DFT results

CrWOs6 in P-3m1; r2SCAN meta-GGA; density of states within about 0.4 eV of the Fermi level: 0.774 states/eV per atom
(100)-oriented CuAuCaGe₂ surface in I4̄m2, 8.5 Å slab; HSE06 hybrid DFT; calculated band gap: 0.00 eV
beta-MoZnO₄; DSH; calculated widest gap near the Fermi level: 4.283 eV; calculated gap between filled and empty levels: 4.283 eV; vs observed: band gap = 3.22 eV (wolframite)
(112̄0)-oriented ZnPt₂Sc surface in P6₃/mmc, 10.6 Å slab; MS-B86bl (remark: doubtful: it includes the strain energy of another functional's geometry); surface energy: 1.47 J/m2
RhNi4Cu4 in I4/mmm, (001) surface, 7.0 Å film; r2SCAN meta-GGA (remark: doubtful); spin polarisation near the Fermi level: -67.77 %
VAg₂KO₄ in I4̄2m; GGA-PBEsol; volume: 14.8 Å³/atom
LaRhNiP2 in P4/nmm, (100) surface, 10.2 Å film; HISS; density of states within about 0.2 eV of the Fermi level: 0.249 states/eV per atom
(010)-oriented GaInBP₃ surface in Cm, 5.5 Å slab; HSE06 hybrid DFT; electron affinity: 4.68 eV
Cu11Al in P-62m, (10-10) surface, 3.8 Å film; BEEF-vdW (remark: doubtful: it includes the strain energy of another functional's geometry); surface energy: 1.47 J/m2
CdZnGe₂P₂As₂ in C2; PET-OMAD-S (machine-learned potential); bulk modulus: 68 GPa
SnNi₆Y₁₂ in Im3̄, point defect Sn_{Ni}⁰, cell size N_atoms = 38; HSE06 hybrid DFT; density of states within about 0.4 eV of the Fermi level: 0.566 states/eV per atom
CaB2SnO6 in R-3, neutral H interstitial, 40-atom cell; GW (G0W0@r2SCAN); calculated widest gap near the Fermi level: 2.767 eV; calculated gap between filled and empty levels: 2.506 eV